the gas-phase reaction Al(acac)I2 → Al(CH3C(O)CHC(CH2)O)I2 + H, acac: acetylacetonate by PBE0-D3(BJ) (remark: not checked against measurements) -> reaction enthalpy at 298 K 376.9 kJ/mol, reaction entropy at 298 K and 1 bar 117 J/(mol K)
α-quartz SiO2, (Zr_Si + H_i) complex, charge 0, spin 1/2, about C1 symmetry, nucleus: O with 1 H at 0.98 Å, 1 Si at 1.67 Å and 1 Zr at 2.19 Å, 2.19 Å from the atom with the most spin by HSE06 hybrid DFT (remark: this charge is never the stable one) -> net p spin on the atom (in its PAW sphere) 0.003 electrons
dissociation of adsorbed N2H4 into 2 adsorbed NH2 on Ru(10-15) by RPBE//rev-vdW-DF2 (remark: not checked against measurements) -> reaction energy (each species adsorbed separately) -2.49 eV
(3-dimethylaminopropyl)dimethylindium adsorbed on bare β-Ga2O3(010), coverage 0.73 per nm², intact by ωB97M-V//r²SCAN+rVV10 (remark: not checked against measurements; partly dissociated, with a bond stretched by over 18%; the surface is metastable, as it has a lower form; at best metastable, as a reacted form is lower in r2SCAN+rVV10) -> adsorption energy (negative if bound) -3.35 eV
substitutional nitrogen impurity (N_O) in amorphous In-Ga-Zn-O of composition In:Ga:Zn = 2:1:1, at an O site originally bonded to Zn at 1.92 Å, Zn at 2.02 Å, In at 2.09 Å, In at 2.15 Å by HSE06 (relaxed in HSE06) (remark: a learned potential made the glass; not checked against measurements, and a related check on crystals missed; the RPA puts such levels lower in energy; one site in one model) -> transition level below conduction band (+1/-1) 0.88 eV
clean TiN(100) surface, ordered monolayer of the phosphonic acid C12H11O3P (R-PO(OH)2 → RPO3H* + ½ H2, R = biphenyl-4-yl) by optB88-vdW on rev-vdW-DF2 geometries (remark: not checked against measurements; a small difference, which magnifies errors) -> reaction energy per added molecule (on going from 3.20 to 3.74 per nm², negative if favourable) -5.3 eV, reaction energy per added molecule (on going from 3.74 to 4.48 per nm², negative if favourable) -3.4 eV
gas-phase ion-pair formation e⁻ + Pt(PMe3) → Pt⁻ + PMe3⁺ + e⁻ by B2GP-PLYP-D3(BJ)//ωB97X-D3(BJ) (remark: not checked against measurements; includes a large, rough spin-orbit shift) -> thermochemical threshold energy at 0 K 9.19 eV
the aqueous equilibrium [Zn(H2O)6]²⁺ + C2H3O2⁻ ⇌ [Zn(C2H3O2)(H2O)5]⁺ + H2O, ligand, in any protonation state: acetate by r²SCAN-D4/SMD//B3LYP-D4 with 12 explicit outer waters (remark: the same calculation in ωB97M-V/SMD missed its lab check; the method's mean absolute error on like measurements is 1.9 log units) -> log10 of the binding constant at 25 °C 2.6
C-doped Si (Fd-3m, 2.3×10²⁰ cm⁻³, 0.463 at.% substitutional C), periodic array of neutral dopants, at the undoped r2SCAN lattice, no spin-orbit coupling by LAK on r²SCAN geometries (remark: the same calculation in HSE06 missed its lab check) -> calculated change in the band gap on doping (between the host-like band edges) 0.002 eV
the gas-phase dissociative ionization e⁻ + MoCl3Br → MoCl2Br + Cl⁺ + 2 e⁻ by CCSD(T)//ωB97X-D3(BJ) (remark: not checked against measurements; some of this molecule's thresholds have a large triples correction) -> thermochemical threshold energy at 0 K 16.26 eV
N in place of one Al atom in the top plane of the Al/Ir-terminated IrAl(110) surface, N relaxes off the site by RPBE on rescaled rev-vdW-DF2 geometries (remark: the same calculation in rev-vdW-DF2 missed its lab check on pure metals; metastable, as the impurity lies lower away from the site) -> substitution energy (N taken from gaseous NH3 minus 3/2 H2, Al returned to solid Al) 4.72 eV, segregation energy (from the like site 4.4 Å deep, negative if this site is favored) -1.61 eV
[Ce(C2H4NO2)(OH)(H2O)5]⁺ in aqueous solution, distorted dodecahedral, doublet, ligand bound by 1 amine N and 1 carboxyl O; ligand, in any protonation state: glycinate by ωB97M-V/SMD//B3LYP-D4 with no outer waters -> HOMO energy -8.310 eV, LUMO energy (may be a diffuse state) 0.330 eV, continuum solvation energy -514.6 kJ/mol, dipole moment (about the center of mass) 23.40 D